Simulation summary

Within DFT-HSE06, an As vacancy with added H near the interface of Al<sub>2</sub>O<sub>3</sub> on GaAs(001) terminated by Ga (1.7 Å below interface 1 on the GaAs side, top Al<sub>2</sub>O<sub>3</sub>/cation-terminated GaAs(001) interface) (remark: one site in one model; includes a wider rearrangement of the stack; the passivant doesn't stay bonded at the defect; its depth differs with its charge; not checked against measurements) is found to have a BE w.r.t. free H atom (positive = bound, E<sub>F</sub> at GaAs CB edge) of 2.76 eV.
The band of the antisymmetric C-H stretch of CH3 bonded to C (2 modes per cell) at the reacting site after the step Ru(EtCp)2 → C14H17Ru* + H* (Ru(EtCp)2 dissociates at a C-H bond of an ethyl's CH3) on iridium(111) carrying a quarter monolayer of oxygen in fcc hollows, (2×2) (lateral cell size 1.0 nm²) was studied in DFT-PBEsol (remark: not checked against measurements; the product may have lower forms), where its surface-normal component of the infrared intensity per cell equals 1.9 km/mol.
Within r2SCAN+rVV10, polar orthorhombic (Pca21) Hf0.25Zr0.75O2 with La on 12.5% of the cation sites and compensating vacancies on 3.12% of the O sites (stress-free, one quasi-random Zr21Hf7La4O62 cell, lowest unconstrained path found for polarization reversal in 32 formula units) (remark: the polar phase is strongly distorted) is found to have a transition-state cell volume normalised by the number of cation sites of 35.07 Å³ and a theoretical VBM–CBM gap (at the transition state) of 4.1 eV.
the Mg_n cluster (n = 4) adsorbed on a 1T-phase PtSe<sub>2</sub> monolayer (lowest-energy structure found, unreacted with the surface) was studied in HSE06+D3(BJ)//r2SCAN+rVV10 (remark: the same calculation in r2SCAN+rVV10 missed its lab check; rests on an intact structure that is metastable against reacting with the surface; the program warned about an electronic state; the flat form isn't level), where its −E<sub>form</sub> per atom of the adsorbed cluster, relative to isolated adatoms (positive = stable) equals 0.29 eV, its E<sub>b</sub> = (E<sub>slab</sub> + n E<sub>atom</sub> − E<sub>cluster</sub>/slab)/n equals 1.20 eV and its fragmentation energy into adsorbed clusters of 2 and 2 atoms equals 0.95 eV.
A defect pair of an Al atom occupying a B lattice site and an O atom occupying a N lattice site in h-boron nitride (at the measured lattice, charge 0, spin 1/2, about Cs symmetry, nucleus: N with 2 B at 1.40 to 1.42 Å and 1 Al at 1.78 Å, 3.66 Å from the atom with the most spin, mean of 2 alike) was studied in PBEsol on HSE06 geometries, where its ¹⁴N isotropic hyperfine coupling constant equals 2.68 MHz, its ¹⁴N anisotropic hyperfine constant b (A∥ = a + 2b) equals 0.46 MHz, its ¹⁴N quadrupole coupling constant e²qQ/h equals -1.78 MHz and its Voronoi spin population of the atom equals 0.007 electrons.
Within DFT-HSE06, an O vacancy near the interface of amorphous La2O3 on amorphous HfO2 (2.3 Å into the amorphous HfO2 from interface 1, at a site bonded to 3 Hf) (remark: one site in one model; not converged with the cell's size; a lower structure may be missing; this method missed its lab check) is found to have a +2/+1 trap level above the valence band edge of amorphous La<sub>2</sub>O<sub>3</sub> of 3.25 eV, an E<sub>C</sub> − E<sub>t</sub> (+2/+1, a-La<sub>2</sub>O<sub>3</sub>) of 1.47 eV, a +2/+1 trap level above the valence band edge of amorphous HfO<sub>2</sub> of 3.93 eV and an E<sub>C</sub> − E<sub>t</sub> (+2/+1, a-HfO<sub>2</sub>) of 1.62 eV.
Within LAK with a full core hole on r2SCAN geometries, an O atom (neighbours Ga at 1.87 Å (which has 4 O), Ga at 1.89 Å (5 O), Ga at 2.14 Å (6 O)) in In-Ga-Zn oxide (amorphous, 1:4:1 metal atomic ratio) (defect-free quenched configuration #6, spectral broadening 1 eV, measured ZnO peak used as the energy calibration standard) (remark: not checked against measurements; a learned potential made the glass) is found to have a X-ray absorption cross-section σ at O K-edge peak 1 of 3 of 1.03 Mb, an absolute height of the 2nd of 3 peaks in the oxygen K-edge absorption spectrum of 0.69 Mb and an O K-edge XANES peak cross-section (peak 3 of 3) of 0.40 Mb.
Within DFT-r2SCAN, TaC (Fm-3m) (in shear on (110) along [1-10], other stresses relaxed) (remark: past the first instability in r2SCAN) is found to have a shortest Ta–C bond length at peak stress among bonds present in the unstrained crystal of 2.1 Å and a maximum Ta–C bond length at peak stress (bonds as defined in the unstrained crystal) of 2.53 Å.